First-principles data

hydrogen-covered 2×1 silicon (001) surface, band of the wag of SiH2 bonded to two Si (2 modes per cell) at the reacting site before the step H* + H* → H2(g) (with both atoms from the first of two neighbouring top atoms that aren't dimerised (SiH-H and SiH-H); each site atom also has an outer H), cell covering 2.4 square nanometres by r2SCAN+rVV10 → ω_harm (lowest mode of the band) 649 1/cm, highest harmonic frequency in the band 662 1/cm
hydroxylated (101) face of α-cristobalite SiO₂ with 4.9 OH nm⁻² present as single silanols, band of the antisymmetric deformation of CH3 bonded to Ga (4 modes per cell) at the reacting site after the step O-H* + GaMe3 → O-GaMe2* + CH4, cell covering 1.6 square nanometres by r2SCAN+rVV10 (remark: such values missed their lab check in r2SCAN+rVV10; the product may have lower forms) → ω_harm (lowest mode of the band) 1440 1/cm, highest harmonic frequency in the band 1454 1/cm